Simulation summary

Crystal  Case  Theory  Remark  Result
H2O adsorbed on silicon-terminated IrSi(011) (lattice axes b < a < c) with a precoverage of 15.3 Si per nm²  surface cell area 1.57 nm²  rev-vdW-DF2  this method missed its lab check on clean surfaces; the surface itself rearranges; the layer is metastable  adsorption energy (negative values indicate binding) -0.41 eV; ΔE_ads relative to the clean surface (positive = weaker adsorption) 0.32 eV
β-gallium sesquioxide  defect pair of Ga-site Ca and Ga-site Zn, charge -1, spin 1/2, on the Ga site with 4 O at a mean 1.84 Å and the Ga site with 6 O at a mean 2.00 Å, about C1 symmetry, nucleus: Ga with 4 O at 1.83 to 1.87 Å, 3.43 Å from the atom with the most spin  PBEsol on HSE06 geometries  the isotropic part lacks core polarization  ⁶⁹Ga isotropic hyperfine coupling -18.9 MHz; axial hyperfine coupling constant b of ⁶⁹Ga (with A∥ = a + 2b) 0.60 MHz
amorphous In-Ga-Zn oxide (In:Ga:Zn = 1:3:6)  O atom (bonded to 2 In and 2 Zn; 3.18 Å from the defect) at interstitial H (charge +1; as a hydroxyl; nearest metals Zn at 2.4 Å, Zn at 2.4 Å, Zn at 2.5 Å, In at 2.8 Å and Ga at 2.8 Å)  r²SCAN  not checked against measurements; a learned potential made the glass; includes a lasting rearrangement of the glass; without the cell's charged background, about 0.2 eV higher per unit of positive charge; with the core hole its sign may differ  initial-state contribution to the O 1s binding energy shift from the average over O atoms in the defect-free film 0.09 eV; initial-state chemical shift of the O 1s XPS binding energy from the same atom's defect-free value 0.17 eV
AlH3(N(CH3)3) adsorbed on Al/Sc-terminated Al3Sc(111) precovered with 3.4 N(CH3)2 per nm²  1.16 nm² cell  rev-vdW-DF2  the layer rearranges into a higher form than its reference, and a lower one may exist; an adsorbed state may be short-lived  shortest Al_ads–Al_surf distance 2.71 Å; smallest bond length between Al of the adsorbate and Sc of the surface 2.89 Å; smallest bond length between H of the adsorbate and Sc of the surface 2.02 Å; smallest bond length between H of the adsorbate and Al of the surface 1.86 Å; Al-N bond length of the adsorbed species 2.14 Å; C-N bond length of the adsorbed species 1.48 Å